Calculated properties

reaction CoCl2* + H* → CoCl* + HCl* on Si-terminated CoSi2(111) by harmonic transition-state theory on optB88-vdW//rev-vdW-DF2 (remark: the same calculation in rev-vdW-DF2 missed its lab check on barriers; the saddle is only one stage's, and another may be higher; DFT didn't follow the whole path) → log10 of the site-normalized forward rate constant in s⁻¹ at unit coverages, 200 °C 2.5, log10 of the site-normalized forward rate constant in s⁻¹ at unit coverages, 300 °C 4.5, log10 of the site-normalized forward rate constant in s⁻¹ at unit coverages, 400 °C 5.9, log10(k_rev/s⁻¹) at 300 °C, per site at unit coverages 11.6
perovskite-phase LaScO3, (001) film at -1% biaxial strain, space group P21/m by DFT (PBEsol) (remark: not checked against measurements) → strain energy E_strain relative to the zero-stress cell 11.3 meV per formula unit, in-plane stress (σ_xx + σ_yy)/2 (tensile positive) -2.9 GPa
H_i in a-In-Zn-O (In:Zn = 1:5), 150-atom sample no. 4 by DFT (r2SCAN) (remark: a learned potential made the glass; not checked against measurements) → ⟨E⟩ over all O sites minus E of the most stable configuration found, charge state +1 0.67 eV, σ_E over all O sites, q = +1 0.37 eV
aqueous cleavage of the Si-O bond of Si(OSiH3)2(SiH3)-OSiH3 (a cluster model of silicon's native oxide) by OH⁻, 3 further explicit waters, etchant at 1 mol/L, associative path by ωB97M-V/SMD//B3LYP-D4 (remark: this method missed its lab check) → maximum Gibbs energy rise from the reactants or any minimum to a later transition state at 25 °C 41.4 kJ/mol, log10 of the per-bond transition state theory rate in s⁻¹ at 25 °C in 1 M etchant 5.5, log_10 of the per-bond second-order Eyring rate constant (M⁻¹ s⁻¹) at 25 °C in the dilute limit 5.5
zinc oxide, nearest-neighbor Mg_Zn–Va_Zn pair, charge 0, spin 1, about C1 symmetry, nucleus: Zn with 4 O at 1.94 to 2.01 Å, 2.01 Å from the atom with the most spin by DD-PBE0 on HSE06 geometries → ⁶⁷Zn electric quadrupole coupling e²qQ/h 17.6 MHz, N↑ − N↓ in the atom's Voronoi cell 0.006 electrons
gallium arsenide, point defect As_Ga, charge +1, spin 1/2, about Td symmetry, nucleus: As with 3 Ga at 2.47 to 2.48 Å and 1 As at 2.54 Å, with the most spin, mean of 4 alike by PBEsol on HSE06 geometries (remark: the isotropic part lacks core polarization; in a test radical the isotropic part was over 25% off the all-electron value) → ⁷⁵As isotropic hfcc 121 MHz, ⁷⁵As anisotropic HFCC (A∥ − A_iso)/2 46.0 MHz
Al on Hf's site in a stack of orthorhombic Hf0.5Zr0.5O2 between TiN(111) electrodes with 5.6 more O per nm², 7.8 Å from the electrode's outer plane at interface 1, in the orthorhombic Hf0.5Zr0.5O2, at a site bonded to 7 O, 6.3×10¹³ per cm² by LAK (remark: one site in one model; not checked against measurements) → ΔE_f at the electrode E_F, fcc Al and hcp Hf as chemical-potential references 0.92 eV
cyclo[C(CHCH2)CHCHCHCHCH]* on Ru(0001) by RPBE//rev-vdW-DF2 (remark: the same calculation in rev-vdW-DF2 missed its lab check on binding energies) → ΔG_ads (harmonic approximation, 200 °C, 10 Pa) 0.13 eV, ΔG_ads (harmonic approximation, 300 °C, 10 Pa) 0.45 eV, ΔG_ads (harmonic approximation, 400 °C, 10 Pa) 0.76 eV
CO adsorbed on Mo/Si-terminated tetragonal MoSi2(110) by rev-vdW-DF2 → shortest adsorbate-to-substrate C–Mo bond distance 2.02 Å, intra-adsorbate C–O bond length 1.16 Å
boron on Si sites in the tetragonal WSi2(110) / Ti-terminated TiN(111) coincidence interface, one solute atom per 0.71 nm², matched at 4:9 surface cells, rotated by 0.2°, TiN strained by 1.2% and 0.4% by DFT (r2SCAN) (remark: this method missed its lab check; an idealized interface, with no sites tried inside the TiN; the conductor would break within itself first) → change in Griffith work of interfacial separation per solute atom (Rice-Wang, negative if embrittling), solute on the WSi2 fracture surface 0.78 eV, change in interfacial work of separation ΔW_sep per area, solute on the WSi2 side after fracture 0.18 J/m2
surface step Al(C2H5)* + H* → Al* + C2H6* on a RhAl(110) surface terminated by both Al and Rh by harmonic transition-state theory on rev-vdW-DF2 (remark: this method missed its lab check on barriers) → log10 of the site-normalized forward rate constant in s⁻¹ at unit coverages, 200 °C -5.3, log10 of the site-normalized forward rate constant in s⁻¹ at unit coverages, 300 °C -2.1, log10 of the site-normalized forward rate constant in s⁻¹ at unit coverages, 400 °C 0.1, log10(k_rev/s⁻¹) at 300 °C, per site at unit coverages 3.1
a-Si3N4 with 4.3 NH2/nm² and 4.3 NH/nm², reaction Ge2H6 → Ge2H5* + H* (with the H going to the surface's N, opening one of the surface's Si-N bonds), 1.16 nm² cell by ωB97M-V//r2SCAN+rVV10 with a CCSD(T) cluster correction (remark: not checked against measurements; its edge-sharing tetrahedra may be unusually reactive; one patch of a glass that a learned potential made; the slab has a lower form) → reaction energy with the products still adsorbed, referenced to the separated reactants 0.00 eV
Si (Fd-3m), recoiling Si atom, bonded to 4 Si, 144-atom cell at 0 K, kicked along [-1 0.19 0], 47° from pointing at a bonded neighbour, on a line that passes 1.5 Å from the Si atom 4.3 Å ahead by r2SCAN molecular dynamics (remark: not checked against measurements; may be too low, as the damage wasn't relaxed; from the kinematics of one head-on collision with a free atom) → E_min of Xe ions to transfer E_d (any surviving defect) 37.2 eV, knock-on threshold E_th (incident electron energy, any stable defect) 226 keV
Ga-Zn-O in the amorphous phase (Ga:Zn at. ratio 1:1), O atom (neighbours Ga at 1.87 Å (which has 4 O), Zn at 1.99 Å (3 O), Ga at 2.10 Å (5 O), Zn at 2.18 Å (4 O); 3.2 Å from the defect) at an O vacancy (charge +1; the missing O was bonded to 1 Ga and 3 Zn; nearest metals Zn at 1.9 Å, Zn at 2.0 Å, Zn at 2.1 Å, Ga at 2.1 Å and Ga at 3.2 Å) by LAK on r2SCAN geometries (remark: not checked against measurements; a learned potential made the glass; this form is never the stable one in HSE06) → isotropic ¹⁷O hyperfine constant a_iso -47.5 MHz, smallest-magnitude principal component of the oxygen-17 hyperfine interaction -39.8 MHz, intermediate-magnitude principal component of the oxygen-17 hyperfine interaction -40.0 MHz, largest-magnitude principal component of the oxygen-17 hyperfine interaction -62.7 MHz
rhombohedral lanthanum aluminate (R-3c, rhombohedral), point defect Ru_Al by DD-RSH-CAM (remark: the carriers may be the host's own; a charge may not be stable; a further charge may be stable) → most positive stable charge state 3 e
interstitial hydrogen close to the interface between pseudomorphic Al0.5Ga0.5N and GaN(0001), 5.3 Å into the GaN from interface 1, the Ga face, (0001), of GaN against Al0.5Ga0.5N, bonded to 1 N at charge +1, bonded to 3 Ga at charge -1 by hybrid DFT (HSE06) (remark: one site in one model; one charge is only metastable; this method missed its lab check) → thermodynamic charge-state transition energy (+1/0) from the valence band top of GaN 3.79 eV, E_c − E(+1/0), GaN -0.58 eV, thermodynamic charge-state transition energy (+1/0) from the valence band top of Al0.5Ga0.5N 4.25 eV, E_c − E(+1/0), Al0.5Ga0.5N -0.10 eV
added Ir atom in a-TiB2, relaxed from the largest voids, mean over sites by DFT (r2SCAN) (remark: this method missed its lab check; a learned potential made the glass; the glass settled further at some sites; some hops end in hardly any well; single hops understate the barrier to diffusion) → lowest single-hop migration barrier 2.02 eV, E_sol(TS) of the lowest-barrier hop, ref. bulk Ir 0.94 eV
gallium antimonide, point defect La_Ga by hybrid DFT (HSE06) (remark: a charge may not be stable) → most positive stable charge state 2 e, minimum stable charge q_min 0.00 e
the reaction Al(CH3)Cl2* → Al(CH3)Cl* + Cl* on Al-terminated Al3Ti(110) by harmonic transition-state theory on r2SCAN+rVV10//rev-vdW-DF2 (remark: the same calculation in rev-vdW-DF2 missed its lab check on barriers) → log10(k_f/s⁻¹) at 200 °C 10.1, log10(k_f/s⁻¹) at 300 °C 10.5, log10(k_f/s⁻¹) at 400 °C 10.9, log10(k_rev/s⁻¹) at 300 °C, per site at unit coverages 12.1, log10 of the reactive uptake coefficient per gas-surface collision at T = 300 °C 0.0
SiH on Si-terminated MnP-type RhSi(011), axes b < a < c by rev-vdW-DF2 (remark: this method missed its lab check) → formation energy relative to SiH4(g) and H2(g) -0.63 eV
gaseous W(NtBu)(NMe2), name: (tert-butylimido)(dimethylamido)tungsten by ωB97M-V without VV10//ωB97X-D3(BJ) (remark: not checked against measurements; a ground state's spin is unsure) → rotationally averaged electronic polarisability in the static limit 22.0 Å3
HfZrO4 (Cmmm), W on Hf's site by hybrid DFT (HSE06) → zero-phonon line for hole capture in charge state +1 3.04 eV, structural relaxation energy after a defect of charge +1 captures a hole 1.08 eV, mean phonon energy ħω for hole capture at q = +1 79 meV, lower bound on the electron–phonon coupling strength (Huang–Rhys S) for hole capture at defect charge +1 13.6, crossing-point barrier for nonradiative multiphonon hole capture by the center in charge state +1 0.89 eV, emission maximum assuming radiative hole capture by a center of charge +1 1.96 eV
polar orthorhombic (Pca21) Hf0.5Zr0.5O2 with Al on 6.25% of the cation sites and compensating vacancies on 1.56% of the O sites, stress-free, one quasi-random Hf15Zr15Al2O63 cell, single domain, axis 1 the long one and 3 along the polarization as counted from fluorite by DFT (PBEsol) (remark: not checked against measurements) → stiffness coefficient C11 315 GPa, stiffness coefficient C22 374 GPa, stiffness coefficient C33 380 GPa, stiffness coefficient C23 128 GPa, stiffness coefficient C13 97 GPa, stiffness coefficient C12 126 GPa
alpha-As2Te3 (C2/m), interstitial Zn by r2SCAN+rVV10 with HSE06 band edges (remark: a lower state may be missing; this method missed its lab check on levels) → ZPL of the conduction-band-to-defect transition (initial charge state +1) 0.54 eV, d_FC (electron capture, initial charge state +1) 0.26 eV, ⟨ħω⟩ (e⁻ capture, initial q = +1) 11 meV, Huang–Rhys factor (lower bound) for electron capture in the +1 charge state 23.3, classical barrier height E_b for radiationless electron capture at defect charge +1 0.08 eV, PL FWHM (300 K, electron capture, initial charge +1) 0.27 eV
W (Im-3m), In on W's site at the coherent twin boundary on (112) by DFT (r2SCAN) (remark: not checked against measurements) → segregation energy at the site closest to the fault plane (negative = bound) -0.167 eV, segregation energy at the lowest-energy site near the fault (negative = bound) -0.374 eV
wurtzite AlN (P63mc), Ga on Al's site next to interstitial H, charge -1, atom: N with 3 Al at 1.85 to 1.92 Å and 1 Ga at 1.94 Å, 1.9 Å from the defect by DFT (r2SCAN) → ground-state q_Bader(N) -2.19 e, change in N Bader charge relative to the perfect crystal 0.22 e
Ga-Zn-O in the amorphous phase (Ga:Zn at. ratio 1:2), Zn atom (neighbours O at 1.93, 1.95, 2.00 and 2.09 Å; nearest metal Zn at 2.91 Å; 2.7 Å from the defect) at interstitial H (charge 0; as H on metal; nearest metals Zn at 1.6 Å, Zn at 1.7 Å, Ga at 2.6 Å, Zn at 2.7 Å and Zn at 2.9 Å) by LAK on r2SCAN geometries (remark: a learned potential made the glass; the structure isn't a minimum in HSE06; the isotropic part lacks core polarization; this form is never the stable one in HSE06) → A_iso(⁶⁷Zn) -14.7 MHz, principal ⁶⁷Zn hyperfine coupling constant of smallest magnitude -13.5 MHz, ⁶⁷Zn hyperfine coupling A_yy (intermediate-magnitude principal value) -13.7 MHz, largest-magnitude principal value of the ⁶⁷Zn hyperfine tensor -16.8 MHz
V_O filled by two H in amorphous In-Zn-O, In:Zn = 1:2 by hybrid DFT (HSE06) (remark: a learned potential made the glass; not checked against measurements) → σ(E_a,min) over sites for a single metal-to-metal H hop, q = 0 0.33 eV
MoO2Br adsorbed on Mo(321) by rev-vdW-DF2 (remark: this method missed its lab check on binding energies; some starts fell apart, so it may be short-lived) → ΔG_ads (harmonic approximation, 200 °C, 10 Pa) -5.35 eV, ΔG_ads (harmonic approximation, 300 °C, 10 Pa) -5.05 eV, ΔG_ads (harmonic approximation, 400 °C, 10 Pa) -4.75 eV
a shorted capacitor of wurtzite GaN (0001) between Ti-ended TiN(111) electrodes, 8 cation planes thick, rock-salt TiN strained to fit the film, abrupt single-domain model by LDA on r2SCAN+rVV10 geometries (remark: the same calculation in r2SCAN+rVV10 missed its lab check; the electrode is strained by up to 6.6%; carriers spilled into the film in r2SCAN+rVV10, so barriers and fields reflect a pinned band edge, not the interface; includes any change in the interface's bonding) → change in electron Schottky barrier height on polarization reversal (P away from minus toward the electrode) -0.58 eV
adsorbed CHCHCHCHCHO on Co(0001) by r2SCAN+rVV10//rev-vdW-DF2 (remark: the same calculation in rev-vdW-DF2 missed its lab check) → reaction energy to form it from the gases CH4, H2O and H2 5.40 eV
Pd/Ta(110) surface alloy with 0.25 ML Pd in the top layer by DFT (PBEsol) (remark: the added element's arrangement is assumed) → E_vac − E_F 4.51 eV